First-principles data

When the Sr-Mg-Au compound SrMg₄Au₂ (space group P4₂/mnm) is calculated with r2SCAN, the ε1 at 633 nm is -19 and the imaginary part of the dielectric function at 633 nm is 16.

When the Rh-Cu compound RhCu₃ (space group Cmmm) is calculated with r2SCAN, the average volume of rhodium atoms by Bader partitioning is 15.1 Å³ and the average volume of copper atoms by Bader partitioning is 11.2 Å³.